Calculations on MoOI adsorbed on the Mo(110) surface with optB88-vdW//rev-vdW-DF2 (remark: the same calculation in rev-vdW-DF2 missed its lab check) yield a chemisorption or physisorption energy (negative if bound) of -6.44 eV and a ΔEf [Mo(s), HI(g), H₂O(g), H₂(g) reference] of -3.28 eV.